{"formula": "SiO2 on Si3N4", "case": "Si atom (bonded to 1 O at 1.65 Å and 3 N at 1.72 to 1.76 Å; 3.0 Å from the defect's centre; 1.8 Å into the amorphous Si3N4 from the interface) at an N dangling bond (backed by two Si) with Se in place of the N (charge 0; 4.2 Å into the amorphous Si3N4 from the interface) in a stack", "xc": "PBEsol ΔSCF on HSE06 geometries", "remark": "atoms' shifts narrowly missed their lab check; one small model of the interface; the frozen core made Si's shifts 12% too large in test molecules", "Si 2p XPS peak shift toward higher binding energy from the average position inside the amorphous Si₃N₄ before the defect is introduced [eV]": 0.34, "initial-state contribution to the Si 2p core-level shift relative to the mean line position inside defect-free amorphous Si₃N₄ [eV]": 0.12, "screening contribution to the Si 2p binding-energy shift with respect to the average inside the a-Si₃N₄ without the defect [eV]": 0.22}
{"formula": "Si₃N₄/GaN system (polar GaN orientations)", "case": "Si atom (bonded to 3 N at 1.64 to 1.71 Å; 1.9 Å from the defect's centre; 4.5 Å into the amorphous Si3N4 from the interface at the N face (000-1) of GaN) at an N vacancy (charge +3; 5.3 Å into the amorphous Si3N4 from the interface at the N face (000-1) of GaN) in a stack", "xc": "r2SCAN ΔSCF on HSE06 geometries", "remark": "atoms' shifts narrowly missed their lab check; one small model of the interface; includes a wider rearrangement of the stack; the frozen core made Si's shifts 12% too large in test molecules", "Si 2p XPS peak shift toward higher binding energy from the average position inside the amorphous Si₃N₄ before the defect is introduced [eV]": 0.97}
{"formula": "SiO2 on 4H-SiC(1-100)", "case": "Si atom (bonded to 1 H at 1.74 Å and 3 C at 1.81 to 1.86 Å; bonded to the added H; 1.4 Å into the 4H-SiC from the interface) at interstitial H (charge +1; 2.9 Å into the 4H-SiC from the interface) in a stack", "xc": "r2SCAN ΔSCF on HSE06 geometries", "remark": "atoms' shifts narrowly missed their lab check; one small model of the interface; a final state kept from drawing electrons into an empty level; the frozen core made Si's shifts 12% too large in test molecules", "Si 2p BE shift (reference: mean peak position inside defect-free 4H-SiC) [eV]": 1.65}
{"formula": "Si₄O₅N₂ on (001) silicon", "case": "Si atom (bonded to 2 O at 1.64 to 1.65 Å and 2 Si at 2.28 to 2.32 Å; bonded to the added O; 1.2 Å into the Si from the interface) at interstitial O (charge 0; 0.5 Å into the Si from the interface) in a stack", "xc": "r2SCAN ΔSCF on HSE06 geometries", "remark": "atoms' shifts narrowly missed their lab check; one small model of the interface; the frozen core made Si's shifts 12% too large in test molecules", "change in the same atom's Si 2p binding energy on introducing the defect [eV]": 0.71}
{"formula": "SiO₂ on (001) silicon", "case": "Si atom (bonded to 1 H at 1.69 Å and 4 Si at 2.34 to 2.54 Å; bonded to the added H; 8.0 Å into the Si from the other interface) at interstitial H (charge -1; 8.9 Å into the Si from the interface) in a stack", "xc": "PBEsol ΔSCF on HSE06 geometries", "remark": "atoms' shifts narrowly missed their lab check; one small model of the interface; the frozen core made Si's shifts 12% too large in test molecules", "Si 2p BE shift (zero at the mean line inside defect-free Si) [eV]": -0.41, "initial-state Si 2p CLS vs. the mean line of the defect-free Si interior [eV]": -0.42, "Si 2p XPS shift, screening part (ref. average peak position inside defect-free silicon) [eV]": 0.01}
{"formula": "Al₂O₃ on (001) silicon", "case": "Si atom (bonded to 1 H at 1.51 Å, 1 O at 1.67 Å and 2 Si at 2.35 to 2.37 Å; bonded to the added H; 0.5 Å into the Si from the interface) at an O vacancy with added 2 H (charge 0; 0.2 Å into the Si from the interface) in a stack", "xc": "PBEsol ΔSCF on HSE06 geometries", "remark": "atoms' shifts narrowly missed their lab check; one small model of the interface; includes a wider rearrangement of the stack; the frozen core made Si's shifts 12% too large in test molecules", "Si 2p BE shift (zero at the mean line inside defect-free Si) [eV]": 1.05, "initial-state Si 2p CLS vs. the mean line of the defect-free Si interior [eV]": 0.68, "Si 2p XPS shift, screening part (ref. average peak position inside defect-free silicon) [eV]": 0.37}
{"formula": "Si₃N₄/Al₀.₂₅Ga₀.₇₅N system (polar Al₀.₂₅Ga₀.₇₅N orientations)", "case": "Si atom (bonded to 4 N at 1.68 to 1.89 Å; 3.3 Å from the defect's centre; 5.0 Å into the amorphous Si3N4 from the interface at the N face (000-1) of Al0.25Ga0.75N) at an N vacancy (charge +3; 3.7 Å into the amorphous Si3N4 from the interface at the N face (000-1) of Al0.25Ga0.75N) in a stack", "xc": "r2SCAN ΔSCF on HSE06 geometries", "remark": "atoms' shifts narrowly missed their lab check; one small model of the interface; includes a wider rearrangement of the stack; atoms move off their sites; a bond of the stack has broken; the frozen core made Si's shifts 12% too large in test molecules", "Si 2p XPS peak shift toward higher binding energy from the average position inside the amorphous Si₃N₄ before the defect is introduced [eV]": 1.73}
{"formula": "HfO2/SiO2 on Si(001)", "case": "Si atom (bonded to 4 Si at 2.36 to 2.39 Å; 5.6 Å from the defect's centre; 1.8 Å into the Si from the Si/SiO2 interface at the channel's upper face) at interstitial H (charge -1; 1.4 Å into the amorphous SiO2 from the Si/SiO2 interface at the channel's upper face) in a stack", "xc": "PBEsol ΔSCF on HSE06 geometries", "remark": "atoms' shifts narrowly missed their lab check; one small model of the interface; the frozen core made Si's shifts 12% too large in test molecules", "Si 2p BE shift (zero at the mean line inside defect-free Si) [eV]": -0.29, "initial-state Si 2p CLS vs. the mean line of the defect-free Si interior [eV]": -0.40, "Si 2p XPS shift, screening part (ref. average peak position inside defect-free silicon) [eV]": 0.11}
{"formula": "amorphous SiO2 between TaN(001) electrodes with 4.0 more O per nm²", "case": "Si atom (bonded to 3 O at 1.65 to 1.70 Å and 1 Si at 2.41 Å; 1.2 Å from the defect's centre; 5.1 Å into the amorphous SiO2 from the electrode's outer plane) at an O vacancy (3.9 Å into the amorphous SiO2 from the electrode's outer plane) in a stack", "xc": "LAK ΔSCF on r2SCAN geometries", "remark": "atoms' shifts narrowly missed their lab check; one small model of the interface; the frozen core made Si's shifts 12% too large in test molecules", "change in the same atom's Si 2p binding energy on introducing the defect [eV]": -0.94}
{"formula": "HfO2 on Si(001)", "case": "Si atom (bonded to 1 H at 1.51 Å, 1 O at 1.65 Å and 2 Si at 2.39 to 2.42 Å; bonded to the added H; 0.1 Å into the Si from the interface) at an O vacancy with added 2 H (charge 0; at the interface) in a stack", "xc": "r2SCAN ΔSCF on HSE06 geometries", "remark": "atoms' shifts narrowly missed their lab check; one small model of the interface; the frozen core made Si's shifts 12% too large in test molecules", "Si 2p BE shift (zero at the mean line inside defect-free Si) [eV]": 1.23}
{"formula": "diamond cubic Si", "sg": "Fd-3m", "case": "Bi on Si's site next to Te on Si's site, charge +1, atom: Si with 3 Si at 2.34 to 2.36 Å and 1 Te at 2.56 Å, 2.6 Å from the defect", "xc": "PBEsol ΔSCF on r2SCAN geometries", "remark": "such values missed their lab check; one k-point can split like atoms by about 0.3 eV; the frozen core may make Si's shifts 10 to 20% too large", "ΔE_B(Si 2p) relative to the perfect crystal [eV]": 0.66}
{"formula": "fully strained Si₀.₅Ge₀.₅ on Si(001)", "case": "Si atom (bonded to 1 H at 1.61 Å, 1 Si at 2.31 Å and 3 Ge at 2.36 to 2.62 Å; bonded to the added H; 8.0 Å into the Si0.5Ge0.5 from the other interface) at interstitial H (charge -1; 7.9 Å into the Si0.5Ge0.5 from the interface) in a stack", "xc": "PBEsol ΔSCF on HSE06 geometries", "remark": "atoms' shifts narrowly missed their lab check; one small model of the interface; the frozen core made Si's shifts 12% too large in test molecules", "E_B(Si 2p) − ⟨E_B⟩(Si 2p inside defect-free Si₀.₅Ge₀.₅) [eV]": -0.40, "initial-state component of the Si 2p binding-energy shift, referenced to the average peak position inside the pristine Si₀.₅Ge₀.₅ [eV]": -0.43, "core-hole screening term in the silicon 2p photoemission shift from the mean line inside the Si₀.₅Ge₀.₅ before the defect is introduced [eV]": 0.03}
{"formula": "HfO₂/SiO₂ dielectric stack on the (001) surface of Si₀.₇₅Ge₀.₂₅ constrained in plane to the Si lattice constant", "case": "Si atom (bonded to 1 H at 1.49 Å, 2 Si at 2.35 to 2.36 Å and 1 Ge at 2.40 Å; bonded to the added H; 1.5 Å into the Si0.75Ge0.25 from the Si0.75Ge0.25/SiO2 interface at the channel's upper face) at a Si vacancy with added H (charge 0; spin moment 1 μB; 2.7 Å into the Si0.75Ge0.25 from the Si0.75Ge0.25/SiO2 interface at the channel's upper face) in a stack", "xc": "HSE06 ΔSCF", "remark": "atoms' shifts narrowly missed their lab check; one small model of the interface; the alloy is an ordered stand-in; the mean of any spin-split line; the frozen core made Si's shifts 12% too large in test molecules", "change in the same atom's Si 2p binding energy on introducing the defect [eV]": -0.05}
{"formula": "SiO₂/GaN(11̄00) interface", "case": "Si atom (bonded to 3 O at 1.59 to 1.71 Å and 1 N at 1.73 Å; 3.1 Å from the defect's centre; 0.9 Å into the amorphous SiO2 from the interface) at a Ga dangling bond (backed by three N) with added H (charge +2; 0.3 Å into the amorphous SiO2 from the interface) in a stack", "xc": "r2SCAN ΔSCF on HSE06 geometries", "remark": "atoms' shifts narrowly missed their lab check; one small model of the interface; the passivant doesn't stay bonded at the defect; a bond of the stack has broken; the defect has rebonded away from its first site; the frozen core made Si's shifts 12% too large in test molecules", "change in the same atom's Si 2p binding energy on introducing the defect [eV]": 1.99}
{"formula": "Hf₀.₅Zr₀.₅O₂ on SiO₂/Si(001)", "case": "Si atom (bonded to 4 O at 1.60 to 1.70 Å; 2.3 Å from the defect's centre; 2.4 Å into the amorphous SiO2 from the Si/SiO2 interface at the channel's lower face) at interstitial H (charge +1; 2.8 Å into the amorphous SiO2 from the SiO2/Hf0.5Zr0.5O2 interface nearest the channel's lower face) in a stack", "xc": "HSE06 ΔSCF", "remark": "atoms' shifts narrowly missed their lab check; one small model of the interface; the frozen core made Si's shifts 12% too large in test molecules; includes this model's interface dipole", "Si 2p BE shift (zero at the mean line inside defect-free Si) [eV]": 3.79}
{"formula": "4H-SiC", "case": "O_C-Al_Si pair, 4H polytype, charge -1, on the Si site with 4 C at 1.88 to 1.89 Å and the C site with 4 Si at 1.88 to 1.90 Å, atom: Si with 1 O at 1.75 Å and 3 C at 1.86 to 1.89 Å, 1.8 Å from the defect", "xc": "PBEsol ΔSCF on r2SCAN geometries", "remark": "such values missed their lab check; the frozen core may make Si's shifts 10 to 20% too large", "Si 2p core-level shift relative to the same site in the perfect crystal [eV]": 0.36, "Si 2p XPS chemical shift vs. the mean of all silicon sites in the defect-free crystal [eV]": 0.34}
{"formula": "argutite (GeO₂)", "case": "Si_Ge-F_O pair, charge +1, atom: Si with 5 O at 1.70 to 1.77 Å and 1 F at 2.10 Å, part of the defect", "xc": "PBEsol ΔSCF on r2SCAN geometries", "remark": "such values missed their lab check; the frozen core may make Si's shifts 10 to 20% too large", "Si 2p BE shift referenced to the silicon-on-germanium defect with charge 0 [eV]": 0.45}
{"formula": "zinc-blende SiGe", "sg": "F-43m", "case": "Au on Si's site, an ordered alloy, charge -1, atom: Si with 4 Ge at 2.35 to 2.40 Å, 4.0 Å from the defect", "xc": "HSE06 ΔSCF on r2SCAN geometries", "remark": "such values missed their lab check; the ground state's spin is unsure; one k-point can split like atoms by about 0.3 eV; the frozen core may make Si's shifts 10 to 20% too large", "ΔE_B(Si 2p) relative to the perfect crystal [eV]": -0.43}
{"formula": "a-Al₂O₃/a-SiO₂ stack", "case": "Si atom (bonded to 3 O at 1.63 to 1.65 Å and 1 Si at 2.50 Å; 1.2 Å from the defect's centre; 3.8 Å into the amorphous SiO2 from the interface) at an O vacancy (charge 0; 2.9 Å into the amorphous SiO2 from the interface) in a stack", "xc": "HSE06 ΔSCF", "remark": "atoms' shifts narrowly missed their lab check; one small model of the interface; the frozen core made Si's shifts 12% too large in test molecules", "Si 2p XPS peak shift toward higher binding energy from the average position inside the amorphous SiO₂ before the defect is introduced [eV]": -0.57}
{"formula": "HfO₂/SiO₂ dielectric stack on the (001) surface of Si₀.₅Ge₀.₅ constrained in plane to the Si lattice constant", "case": "Si atom (bonded to 1 F at 1.60 Å, 1 O at 1.65 Å, 1 Si at 2.32 Å and 1 Ge at 2.33 Å; bonded to the added F; 0.8 Å into the Si0.5Ge0.5 from the Si0.5Ge0.5/SiO2 interface at the channel's upper face) at a Si dangling bond (backed by one Ge, one O and one Si) with added F (charge 0; 0.2 Å into the Si0.5Ge0.5 from the Si0.5Ge0.5/SiO2 interface at the channel's upper face) in a stack", "xc": "PBEsol ΔSCF on HSE06 geometries", "remark": "atoms' shifts narrowly missed their lab check; one small model of the interface; the alloy is an ordered stand-in; the frozen core made Si's shifts 12% too large in test molecules", "E_B(Si 2p) − ⟨E_B⟩(Si 2p inside defect-free Si₀.₅Ge₀.₅) [eV]": 1.69, "initial-state component of the Si 2p binding-energy shift, referenced to the average peak position inside the pristine Si₀.₅Ge₀.₅ [eV]": 0.90, "core-hole screening term in the silicon 2p photoemission shift from the mean line inside the Si₀.₅Ge₀.₅ before the defect is introduced [eV]": 0.79}
{"formula": "β-Si3N4", "sg": "P63/m", "case": "interstitial Rh, charge -3, atom: Si with 4 N at 1.82 to 1.93 Å and 1 Rh at 2.38 Å, 2.4 Å from the defect", "xc": "HSE06 ΔSCF on r2SCAN geometries", "remark": "such values missed their lab check; metastable, as the same atoms form a lower defect; the frozen core may make Si's shifts 10 to 20% too large", "ΔE_B(Si 2p) relative to the perfect crystal [eV]": -2.39}
{"formula": "monoclinic HfO2", "sg": "P21/c", "case": "Si on Hf's site next to interstitial Cu, charge +1, atom: Si with 5 O at 1.67 to 1.89 Å and 1 Cu at 2.34 Å, part of the defect", "xc": "r2SCAN ΔSCF", "remark": "such values missed their lab check; the frozen core may make Si's shifts 10 to 20% too large", "Si 2p BE shift referenced to the silicon-on-hafnium defect with charge 0 [eV]": 0.18, "initial-state term of ΔE_B(Si 2p) (reference: Si on the Hf site, defect charge 0) [eV]": 0.51, "final-state relaxation contribution to the Si 2p BE shift (reference: Si on the Hf sublattice at charge 0) [eV]": -0.33}
{"formula": "rhombohedral AlLaO₃", "case": "Si_Al-Ca_La pair, charge 0, atom: Si with 6 O at 1.79 to 1.83 Å, part of the defect", "xc": "HSE06 ΔSCF on r2SCAN geometries", "remark": "such values missed their lab check; the frozen core may make Si's shifts 10 to 20% too large", "Si 2p BE shift referenced to the silicon-on-aluminum defect with charge +1 [eV]": -0.13}